Calculated properties

## elementary step CCCCC* → CCCC* + C* on CoAl(110) with mixed Al/Co termination
harmonic transition-state theory on RPBE//rev-vdW-DF2 results
log10 of the backward rate constant in s⁻¹ (300 °C, per site at unit coverages): -1.8

## HZO [Pc, No. 7], complex formed by a substitutional tantalum impurity at the hafnium site and a substitutional strontium impurity at the hafnium site (Ta_Hf–Sr_Hf), polar orthorhombic phase, Hf and Zr in alternate (001) planes, charge 0, spin 1/2, about C1 symmetry, nucleus: Zr with 7 O at 2.01 to 2.33 Å, 2.1 Å from the atom with the most spin
HSE06 results
remark: this charge is never the stable one; the isotropic part is numerically unsure by about 3 MHz; the isotropic part lacks core polarization
isotropic ⁹¹Zr hyperfine coupling a: 15.1 MHz

## wurtzite-phase Al0.67Sc0.33N(0001) layer between two molybdenum (110) contacts held at the same potential, 8 cation planes thick, ordered alloy with zigzag chains of the rarer cation, bcc Mo strained to fit the film, single domain, with In in place of all the outermost cations at its top interface, polarized toward the top interface, at the interface that the polarization points away from
r²SCAN+rVV10 results
remark: not checked against measurements; an interface reacted
areal density of contacts from the film's Sc to the electrode's Mo: 15.7 per nm²
shortest length of contacts from the film's Sc to the electrode's Mo: 2.74 Å
mean length of contacts from the film's Sc to the electrode's Mo: 3.28 Å

## hydroxyl-covered hexagonal La2O3(0001) bearing 10.0 OH groups per square nanometer, surface O atom (bonded to 2 H and 2 La; donating 2 H bonds to O; 0.3 Å above the adsorbate-free surface's top heavy atom) beside reacted acetic acid (split into C2H3O2 (on La) and H (on O)), surface coverage 0.83 nm⁻²
r²SCAN ΔSCF on r²SCAN+rVV10 geometries results
remark: its lab check passed, but had no case like this; one of several forms of this termination; the surface is metastable, as it has a lower form; the substrate's O line converged slowly; other products may be lower; a little less sure, as it converged slowly
core-level O 1s binding-energy shift (relative to the substrate's own line): 4.04 eV
final-state (screening) part of the O 1s shift (relative to the substrate's own line): 1.97 eV

## AbA AbA WSSe bilayer, upper layer Se-W-S and lower layer S-W-Se (bottom to top), under a normal load of 4 GPa, stacking sequence read from the bottom, uppercase = anion
HSE06-D3(BJ) on r²SCAN+rVV10 geometries results
remark: not checked against measurements; sensitive to the layer spacing, which this method didn't relax
energy (enthalpy) relative to AbA BcB stacking: 258.85 meV per unit cell

## reduced-density amorphous InGaZnO4 (ρ = 4.75 g cm⁻³), O atom (bonded to 2 Ga and 1 Zn; to 1 Ga and 2 Zn without the defect; 2.46 Å from the defect) at an O vacancy holding one H (charge +1; as H on metal; the missing O was bonded to 2 In and 1 Ga; nearest metals Ga at 1.7 Å, In at 2.2 Å, In at 2.3 Å, Ga at 3.0 Å and Zn at 3.1 Å)
r2SCAN results
remark: not checked against measurements; a learned potential made the glass; without the cell's charged background, about 0.2 eV higher per unit of positive charge; with the core hole its sign may differ
initial-state O 1s binding-energy shift (relative to its element's mean in the defect-free film): -0.57 eV
initial-state O 1s binding-energy shift (relative to the same atom without the defect): 0.27 eV

## tungsten mononitride [Pm-3m, No. 221], oxygen trapped by the tungsten vacancy, 3 W neighboring O, with off-lattice displacement of host N
r2SCAN results
Bader charge of O: -1.16 e
Bader volume of O: 11.3 Å³

## ruthenium aluminide [Pm-3m, No. 221], niobium diffusion by exchange with a vacancy, from substitutional Nb on the Ru sublattice plus an Ru vacancy, the most stable pair having Nb on an Al site
r2SCAN results
Bader charge of Nb (in the lowest state): 1.18 e
magnetic moment of Nb (in the lowest state): 0 μB
relaxation volume (in the lowest state): 5.2 Å³
shortest Nb-Ru distance (in the lowest state): 2.52 Å
shortest Nb-Al distance (in the lowest state): 2.76 Å

## a Si dangling bond (backed by two Si and one O) near the interface of HfSiO4 on Si(001), 0.6 Å into the Si from interface 2, the lower (001) face of Si against HfSiO4, total charge 0, reaction: Si• + H2S → Si-SH + H
r²SCAN+rVV10 results
remark: one path at one site in one model; the bonds that change differ from those named; the released atom ends up bonded, not free; not checked against measurements
reverse barrier: 0.89 eV

## rutile germania [P42/mnm, No. 136], substitutional nitrogen impurity at the oxygen site (N_O), spin state with total moment 0 μB for defect charge +5 and 1 μB for defect charge +4, metastable form of the defect at charge +5
HISS results
remark: it has rearranged away from the named sites; the same atoms are lower as another defect; an unsure charge correction; this method missed its lab check
transition level above valence band (+5/+4): 0.56 eV
transition level below conduction band (+5/+4): 4.48 eV

## non-crystalline In–Ga–Zn oxide with [In]:[Ga]:[Zn] = 2:1:3, O atom (neighbours Zn at 1.98 Å (which has 4 O), Zn at 2.00 Å (5 O), Zn at 2.08 Å (4 O), In at 2.18 Å (5 O); 2.71 Å from the defect) at an O vacancy (charge +2; the missing O was bonded to 2 In and 1 Zn; nearest metals Zn at 2.3 Å, In at 2.3 Å, In at 2.8 Å, In at 3.1 Å and In at 3.2 Å)
LAK with a full core hole on r²SCAN geometries results
remark: such values missed their lab check; a learned potential made the glass
shift of the onset of the O K-edge absorption (relative to the same atom without the defect): -0.35 eV
shift of the centroid of the O K-edge absorption (relative to the same atom without the defect): 0.13 eV

## InN (P63mc) with Te on 6.25% of the N sites (2.0×10²¹ cm⁻³), periodic array of neutral dopants, at the undoped r2SCAN lattice, no spin-orbit coupling
TASK on r²SCAN geometries results
remark: not checked against measurements
shift on doping of the lowest level into which the valence band edge splits: -0.282 eV
spectral weight of the lowest level into which the valence band edge splits: 23 %
shift on doping of the second-lowest level into which the valence band edge splits: 0.180 eV
spectral weight of the second-lowest level into which the valence band edge splits: 62 %

## non-crystalline In–Ga–Zn oxide with [In]:[Ga]:[Zn] = 10:1:1, O atom (bonded to 2 In and 1 Ga at 1.90 to 2.17 Å), pristine structure from quench run 7
r2SCAN results
remark: such values missed their lab check; a learned potential made the glass
quadrupole coupling C_Q of ¹⁷O: 4.93 MHz
field-gradient asymmetry η: 0.56

## added Ag atom in a-Al2O3, charge q = +1, average of all cells
PBEsol on r²SCAN geometries results
remark: not checked against measurements; a learned potential made the glass; a lower path may be missing; the glass settles at the lowest site, which raises the barrier
barrier to migrate 10 Å from its lowest site: 2.24 eV

## C occupying one Si site near the interface between (1-100)-oriented 4H-SiC and its SiO2 overlayer, depth 1.3 Å on the 4H-SiC side of interface 2, 3C+1O coordination
r2SCAN results
remark: one site in one model; the same calculation in HSE06 missed its lab check
effective correlation energy U (charge 0): 3.86 eV
effective correlation energy U (charge -1): -0.28 eV

## tantalum carbide [Fm-3m, No. 225], under (001)[110] shear, all other stress components relaxed
r2SCAN results
true shear stress (at 1.4% shear strain): 2.68 GPa
true shear stress (at 3.5% shear strain): 6.76 GPa
true shear stress (at 7% shear strain): 13.5 GPa
true shear stress (at 10.5% shear strain): 19.7 GPa
true shear stress (at 14% shear strain): 25.6 GPa
true shear stress (at 17.5% shear strain): 30.9 GPa

## a single Zn adatom on Ag(111)
r²SCAN+rVV10 results
remark: this method missed its lab check on metal adatoms
adsorption energy from the free atom (negative if bound): -1.082 eV

## non-crystalline In–Ga–Zn oxide with [In]:[Ga]:[Zn] = 4:1:1, O atom (bonded to 3 In; 3.85 Å from the defect) at interstitial H (charge +1; as a hydroxyl; nearest metals Zn at 2.4 Å, Zn at 2.5 Å, In at 2.6 Å, Ga at 2.6 Å and Ga at 2.8 Å)
r2SCAN results
remark: such values missed their lab check; a learned potential made the glass
quadrupole coupling C_Q of ¹⁷O: 5.00 MHz
field-gradient asymmetry η: 0.25

## non-crystalline In–Ga–Zn oxide with [In]:[Ga]:[Zn] = 1:3:2, nearest metal to an H on metal at an O vacancy holding two H (charge +2)
HSE06 ΔSCF on r²SCAN geometries results
remark: not checked against measurements; a learned potential made the glass; without the cell's charged background, about 0.2 eV higher per unit of positive charge; some sites include a lasting rearrangement of the glass
core-level Ga 2p binding-energy shift (relative to its element's mean in the defect-free film, mean over 7 sites where that is Ga): 0.46 eV
core-level Ga 2p binding-energy shift (relative to its element's mean in the defect-free film, lowest of 7 sites where that is Ga): -0.21 eV
core-level Ga 2p binding-energy shift (relative to its element's mean in the defect-free film, highest of 7 sites where that is Ga): 0.90 eV

## HfO2(-111) (monoclinic, clean surface), I atom (bonded to Hf of the surface; accepting an H bond from O) of reacted HI (split into I (on Hf) and H (on O)), surface coverage 0.76 nm⁻²
r²SCAN ΔSCF on r²SCAN+rVV10 geometries results
remark: not checked against measurements; other products may be lower
core-level I 3d5/2 binding-energy shift (relative to I bonded to H in gaseous HI): -3.42 eV
initial-state part of the I 3d5/2 shift (relative to I bonded to H in gaseous HI): -1.21 eV
final-state (screening) part of the I 3d5/2 shift (relative to I bonded to H in gaseous HI): -2.21 eV

## a free-standing (011) film of 6 cation layers cut from polar orthorhombic (Pca21) ZrO2, polar axis c, bare
r²SCAN+rVV10 results
remark: not checked against measurements; includes the effect of the field from its faces' net charge; it may have no barrier to the lower form; only metastable
excess stress per face along the cell's 5.27 Å edge (positive if tensile): -1.39 N/m
excess stress per face perpendicular to the cell's 5.27 Å edge (positive if tensile): 3.54 N/m
magnitude of the shear excess stress per face along the cell's 5.27 Å edge: 1.52 N/m

## added Zn atom in a-Si2N2O, q = 0, ensemble mean over amorphous models, lowest-energy site in each
PBEsol on r²SCAN geometries results
remark: not checked against measurements; a learned potential made the glass; the guest binds to a flaw of the glass in some cells; the glass settled further in some cells
solution energy (against bulk Zn): 0.89 eV
solution energy (against a free Zn atom): -0.70 eV

## Ni at the Σ3 (111)[1-10] symmetric tilt grain boundary in fcc Al, substituting for Al on the boundary plane, one solute atom per 0.83 nm²
r2SCAN results
remark: this method missed its lab check; may depend on the cell's size
segregation energy from a substitutional site in bulk Al (negative if bound): 0.00 eV

## tungsten disilicide [I4/mmm, No. 139], substitutional zirconium impurity at the silicon site (Zr_Si), chemical potentials bounded by the elemental phases or spontaneous vacancy formation, competing compounds not considered
r2SCAN results
remark: not checked against measurements; may not be converged with the cell's size
solution energy (W-rich, Zr from bulk Zr): 1.89 eV
solution energy (Si-rich, Zr from bulk Zr): 2.36 eV